Calculations on ordered Ta0.5Nb0.5NBr (P3m1, no. 156) with DFT-PBE (remark: doubtful: it includes the strain energy of another functional's geometry) yield an enthalpy of mixing ΔH_mix from the P3m1 end members NbNBr and TaNBr of -21.83 meV per atom.